DFT results

Within PBEsol ΔSCF on r2SCAN+rVV10 geometries, a surface In atom (bonded to 5 O, and to Cl of the adsorbate; 0.9 Å below the adsorbate-free surface's top heavy atom; one of 2 alike) beside reacted TiCl4 (split into Cl3Ti (on In and O) and Cl (on In)) on (111)-oriented bixbyite In₂O₃ with a bare surface (coverage 0.56 per nm²) (remark: its lab check passed, but had no case like this; its calibration, in a metal, may not carry over; other products may be lower) is found to have an EB(In 3d5/2) (adsorbate-free surface E_vac = 0, calibrated to one experimental line) of 449.59 eV.